Calculated properties

surface reaction Hf(NH)Br3* + H* ⟶ Hf(NH)Br2* + HBr* on the Hf/N-terminated HfN(100) slab
functional: r2SCAN+rVV10//rev-vdW-DF2
remark: the same calculation in rev-vdW-DF2 missed its lab check; close to its periodic image, so may depend on the cell's size; freeing the products takes more than this barrier; the path's real top is probably higher; probably too high; only an estimate, as no saddle converged; a reactant or product has no intact minimum
transition-state energy relative to the separately adsorbed reactants: 3.24 eV

pristine tantalum (110) substrate, C atom (in C2H5Zn; bonded to 3 H and C) of reacted ZnEt2 (split into C2H5Zn (on Ta) and C2H5 (on Ta)), coverage 0.81 per nm²
functional: PBEsol ΔSCF on r2SCAN+rVV10 geometries
remark: not checked against measurements; other products may be lower; a charge-transfer final state, so the main line may lie higher
C 1s core-level shift vs. C bonded to 3 H and C in gaseous DEZ (adsorbate-free surface work function added): -1.15 eV

OH-terminated α-cristobalite SiO2(101) with 4.9 OH nm⁻² as single silanols, reaction In-O-H* + AlMe3 → In-O-AlMe2* + CH4 (next cycle's ligand exchange; following O-H* + InMe3 → O-InMe2* + CH4 and then O-InMe2* + H2O → O-InMe(OH)* + CH4 and then O-InMe(OH)* + H2O → O-In(OH)2* + CH4; the grafted In is bonded to one O and one OH of the surface), 1.63 nm² cell
functional: RPBE//r2SCAN+rVV10
remark: r2SCAN+rVV10 missed its lab check on barriers; the barrier counts from a state in which a bond has already changed; the starting surface has a lower form
energy of the activated complex with the isolated reactants taken as zero: -0.28 eV
reverse barrier, largest rise from a minimum to a saddle: 1.26 eV

SiO2/Si0.75Ge0.25(001) strained to Si, Si atom (bonded to 4 Si at 2.35 to 2.37 Å; 2.4 Å from the defect's centre; 2.0 Å into the Si0.75Ge0.25 from the interface) at a Si vacancy (charge -1; spin moment 1 μB; 3.4 Å into the Si0.75Ge0.25 from the interface) in a stack
functional: PBEsol ΔSCF on HSE06 geometries
remark: atoms' shifts narrowly missed their lab check; one small model of the interface; the alloy is an ordered stand-in; atoms move off their sites; a bond of the stack has broken; the defect has rebonded away from its first site; the frozen core made Si's shifts 12% too large in test molecules
Si 2p ΔBE (initial-state part, ref. mean BE inside Si0.75Ge0.25 without the defect): -0.69 eV
core-hole relaxation part of the Si 2p chemical shift with respect to the mean line inside the defect-free Si0.75Ge0.25: 0.10 eV

(0001) face of wurtzite-structure ZnO after hydroxylation, carrying 5.6 OH bridges per nm², surface O atom (bonded to H and 2 Zn; accepting an H bond from O; 0.3 Å above the adsorbate-free surface's top heavy atom) beside reacted HCl (split into Cl (on Zn) and H (on O)), coverage 0.92 per nm²
functional: r2SCAN on r2SCAN+rVV10 geometries
remark: the slab has an unscreened polarization field; other products may be lower
O Bader charge (ground state): -1.28 e
Bader charge on O in the core-hole state, including the charge of the hole: -0.82 e

monoclinic HfO2 (P21/c), Pd on Hf's site, charge +1, spin 1/2, about C1 symmetry, nucleus: O with 3 Hf at 2.03 to 2.16 Å, 2.94 Å from the atom with the most spin
functional: hybrid DFT (HSE06)
¹⁷O A_iso: -4.19 MHz
anisotropic ¹⁷O hyperfine coupling constant b (A∥ = a + 2b): -4.86 MHz
¹⁷O NQCC: -1.13 MHz
quadrupole asymmetry parameter: 0.72
Voronoi spin population of the atom: 0.026 electrons
s-projected spin magnetization within the atom's PAW sphere: 0.001 electrons

bare (111) facet of bixbyite-structured Y2O3, ligand transfer O* + BF3 → O-BF2* + F*, which hands F to a top Y atom (originally bonded to 5 O), 1.94 nm² cell
functional: ωB97M-V//r2SCAN+rVV10
remark: not checked against measurements; the ligand ends on another atom
ΔE from the separated reactants to the product: -3.01 eV

YF3(010) slab with one more YF3 unit, reaction Y(acac)3* → Y(acac)3(g) at the added Y atom (originally bonded to 6 F), 1.66 nm² cell
functional: rev-vdW-DF2//r2SCAN+rVV10
remark: not checked against measurements
ΔE_des of the etch product: 1.80 eV

ZrO2 in the polar orthorhombic Pca2_1 structure with N substituted on 1.56% and F on 1.56% of the anion sites, stress-free, Zr32O62NF cell, uniform polarization reversal through the tetragonal structure
functional: DFT (r2SCAN)
remark: not checked against measurements
ferroelectric switching barrier: 42.4 meV per formula unit
energy difference between the reversed and initial states at fixed dopant positions: 2.3 meV per formula unit
spontaneous polarisation along c, taken as half the switched charge: 50.0 μC/cm2

O interstitial near the amorphous HfO2/amorphous InGa3Zn2O8 interface, 0.7 Å into the amorphous HfO2 from interface 1, bonded to 2 O at charge +2, bonded to 2 Hf + 2 Zn at charge -2
functional: HISS
remark: one site in one model; includes a wider rearrangement of the stack; not converged with the cell's size; the same calculation in HSE06 missed its lab check
Fermi level above the amorphous InGa3Zn2O8 VBM at which charge states +1 and 0 have equal formation energy: 1.72 eV
Fermi level above the amorphous InGa3Zn2O8 VBM at which charge states 0 and -2 have equal formation energy: 2.48 eV

Si(CH3)4 + SiF2 → CH3Si(CH3)2SiF2CH3 (insertion, gas phase)
functional: ωB97X-D3(BJ)
Hirshfeld charge on the less positive Si at the reaction site in the product: 0.29 e
Hirshfeld charge on the more positive Si at the reaction site in the product: 0.40 e

amorphous phase of In-Ga-Zn-O with 2:3:1 cation stoichiometry, O atom (bonded to 3 Ga; 3.96 Å from the defect) at interstitial H (charge +1; as a hydroxyl; nearest metals Ga at 2.3 Å, Zn at 2.5 Å, In at 2.6 Å, Ga at 3.0 Å and In at 3.2 Å)
functional: LAK on r2SCAN geometries
remark: such values missed their lab check; a learned potential made the glass
¹⁷O quadrupole coupling constant (C_Q): 4.85 MHz